Ni2 Pd13 in No. 2 by DFT-r2SCAN => compression modulus 181 GPa
Ir1 O6 Sc2 in No. 150 by DFT-r2SCAN => compression modulus 172 GPa